Calculated properties

* ScV4Al8 (I4/mmm, tetragonal), neutral Sc-on-vanadium antisite, 26-atom cell: r2SCAN (remark: doubtful) mean outward relaxation of the nearest neighbours around the defect 0.101 Å, largest displacement of a host atom 0.152 Å
* YNiAu (P2_1/c, monoclinic), (001) surface, 13.7 Å film: LDA workfunction 3.79 eV
* InGa5P6 (Pmm2, orthorhombic), neutral vacancy on the P sublattice (site 1 of 4), 24-atom cell: PBEsol (remark: doubtful) M_tot per cell 0.202 μB, largest atomic spin magnetic moment 0.021 μB
* Cu5Ge (Cmmm): PBEsol density of states N(E) averaged over approximately E_F ± 0.4 eV 0.322 states/eV per atom
* KUO3 (Pm-3m), Ti substituting for U, 1 in 7: PBEsol (remark: doubtful) substitution energy E_sub 0.94 eV
* ordered PbS0.8Te0.2 (Immm, orthorhombic), (001) surface, 10.6 Å film: PBEsol surface formation energy 0.51 J m-2
* LaRu2Ge2 (I4/mmm, tetragonal), (100) surface, 4.3 Å film: HSE06 (remark: doubtful: it includes the strain energy of another functional's geometry) surface formation energy 1.89 J m-2
* MgZn2S2Se (Imm2, orthorhombic), (010) surface, 11.8 Å film: r²SCAN+D3(BJ)-ATM VBM depth below vacuum 6.21 eV
* Ca2IrPd3Sn4 (P-4m2, tetragonal): r2SCAN a 4.394 Å, cell length c 11.33 Å
* Pd3AgCu2 (P4/mmm, tetragonal): r²SCAN+SOC density of states N(E) averaged over approximately E_F ± 0.4 eV 0.932 states/eV per atom
* V2Sn (I4/mmm), (101) surface, 12.1 Å film: MACE-MPA-0 (machine-learned potential) surface formation energy 1.66 J m-2
* Ag3Sn (I4/mmm, tetragonal): r2SCAN a 4.238 Å, cell length c 8.403 Å
* NaAgTl2F6 (R3, rhombohedral), O atom occupying a F lattice site (2-fold site), 1 in 18: PBEsol (remark: doubtful) calculated largest energy gap near the Fermi level 1.151 eV
* MnCo5 (Amm2): PBEsol (remark: doubtful) ρ 9.521 g/cc, mean nearest-neighbour (NN) spacing 2.407 Å, a 3.912 Å, cell length b 2.446 Å, cell length c 12.74 Å, Co–neighbour distance averaged over the 12 closest atoms 2.432 Å
* ScPdSi, (11-20) slab, about 11 Å thick (on the ordered crystal's own axes): PBEsol workfunction 4.22 eV
* SrP3 (C2/m, monoclinic), Sb atom occupying a P lattice site (site 4 of 4), 1 in 24: HSE06 calculated largest energy gap near the Fermi level 0.863 eV, calculated HOMO-LUMO energy gap ΔE_HL 0.863 eV
* Pt4Ni (I4/m, tetragonal), (110) surface, 4.3 Å film: LDA density of states N(E) averaged over approximately E_F ± 0.2 eV 2.293 states/eV per atom, spin polarization near the Fermi level -17.03 %, largest atomic spin magnetic moment 0.705 μB
* L1₁-ordered PtCu, Ga atom occupying a Cu lattice site, 1 in 16: r2SCAN density of states N(E) averaged over approximately E_F ± 0.4 eV 0.469 states/eV per atom
* Ca4MgGa3 (P4/mmm, tetragonal), neutral vacancy on the Ga sublattice (site 3 of 3), 32-atom cell, from the pure elements: PBEsol energy of formation 1.08 eV
* La8PdSn2, (001) slab, about 13 Å thick (on the ordered crystal's own axes), with Ce for the outermost La: PBEsol density of states N(E) averaged over approximately E_F ± 0.2 eV 1.744 states/eV per atom, spin polarization near the Fermi level 34.15 %, largest atomic spin magnetic moment 0.969 μB
* YbSb2O4Cl (P4/mmm, tetragonal): r2SCAN a 3.707 Å, cell length c 8.866 Å, ρ 7.033 g/cc, mean nearest-neighbour (NN) spacing 2.266 Å, Cl–neighbour distance averaged over the 20 closest atoms 3.486 Å
* Au4InBiSb2 (I4/mmm), As substituting for Bi, 1 in 4: GAM density of states N(E) averaged over approximately E_F ± 0.4 eV 0.468 states/eV per atom
* Ga3NP2 (Imm2): r²SCAN+rVV10 cell volume per atom 16.8 Å3/atom
* lead(II) sulfide (P6_3/mmc, hexagonal): LDA E_form -0.57 eV/atom [measured: PbS (Fm-3m): formation enthalpy = -100.4 kJ/mol (298 K)]